First-principles data

Task: estimate the r²SCAN+D4, harmonic result for (SOCl2)2(Cl2) (P-1, no. 2).
Answer: lowest zone-center optical phonon frequency from r2SCAN (imaginary modes shown as negative) 34 cm⁻¹, ω_max(Γ) (r2SCAN, no LO-TO splitting) 1231 cm⁻¹, r2SCAN minimum phonon frequency ω_min over cell-doubling modes (< 0 if imaginary) 13 cm⁻¹, largest imaginary phonon frequency (r2SCAN, given as negative, 0 if none) 0 cm⁻¹, highest lattice vibrational frequency from the r2SCAN meta-GGA 1237 cm⁻¹ and average phonon frequency ⟨ω⟩ calculated with r2SCAN 251 cm⁻¹

Task: estimate the r²SCAN, harmonic result for RbBiF6 (Fm-3m, no. 225).
Answer: lowest zone-center optical phonon frequency from r2SCAN (imaginary modes shown as negative) -4 cm⁻¹, ω_max(Γ) (r2SCAN, no LO-TO splitting) 564 cm⁻¹, r2SCAN minimum phonon frequency ω_min over cell-doubling modes (< 0 if imaginary) 3 cm⁻¹ and highest lattice vibrational frequency from the r2SCAN meta-GGA 583 cm⁻¹